Computed values

formula; theory; remark; BDE at 298 K [kJ/mol]; Δ_rG (298 K, 1 bar) [kJ/mol]; Δ_rG (500 K, 1 bar) [kJ/mol]; Δ_rG (700 K, 1 bar) [kJ/mol]
gas-phase reaction YCp2H → YCp2 + H; ωB97M-V//PBE0-D3(BJ); not checked against measurements; 321.8; 290; 268; 245